DFT results

| Crystal | Symmetry | System | Method | Remark | CBM depth below vacuum [eV] |
|---|---|---|---|---|---|
| CdZn4Se5(001) | I-4m2, tetragonal | terminated by a half-occupied layer of Cd, with Se beneath, from the bulk band edges | r2SCAN | - | 3.67 |
| KNaThF6(10-10) | P-3, trigonal | F-terminated, with a half-occupied layer of Na and F beneath, from the bulk band edges | r2SCAN | - | 0.73 |
| ScRhZn4(100) | F-43m, cubic | terminated by a half-occupied layer of Rh, with 2 Zn beneath, from the bulk band edges | HSE06 | - | 3.73 |
| CsSbClF3(112) | I-42m, tetragonal | Cs-terminated, with 2 Cl beneath, from the bulk band edges | r2SCAN | - | 1.51 |
| Ba2NH(0001) | R-3m, rhombohedral | terminated by a half-occupied layer of H, with Ba beneath, from the bulk band edges | HSE06 | - | 1.93 |
| olivine-type Ca2SnS4(010) | - | terminated by a half-occupied layer of Ca, with S beneath, from the bulk band edges | HSE06 | - | 2.98 |
| Ba3GeO(100) | I4/mcm, tetragonal | Ba-terminated, with BaGeO beneath, from the bulk band edges | r2SCAN+rVV10 | The ionisation energy lies outside the usual range, so it may be wrong | 1.46 |
| LaP7(001) | P2_1/c, monoclinic | P-terminated, with P, P and P beneath, from the bulk band edges | r2SCAN | - | 4.59 |